According to GGA-PBEsol, Hg₂Cd₃S₄Te (space group R3m) (+1.5% biaxial strain in the (10-10) plane) has a calculated bandgap of 0.0 eV.

At the MACE-MPA-0 (machine-learned potential) level, InGa₃BP₅ (space group R3m) shows a volume per atom of 20 Å³/atom.

According to AM05, Ca₂In₃Cu₂ (space group C2/m) (on the lattice of Ca2Mg3Cu2) has a density of states N(E) averaged over approximately EF ± 0.2 eV of 0.492 states/eV per atom.

At the HSE level, Al₂SSe₂ (space group I4₁md) (-1.2% uniaxial strain along [110]) shows a volume per atom of 27 Å³/atom.

According to BEEF-vdW, Ru₂Mo₂Si₃Ge (space group P4mm) has a density of states N(E) averaged over approximately EF ± 0.2 eV of 0.666 states/eV per atom.

At the PBEsol+DMFT level, CoMoSe₄ (space group P2/c) shows a calculated bandgap of 0.0 eV.

At the mBEEF level, SiF4 (space group C2/c) shows a calculated Eg^dir of 8.742 eV.

According to Hartree-Fock, CsNaPo (space group P4/nmm) has a median photon energy of the optical transitions of 10.36 eV.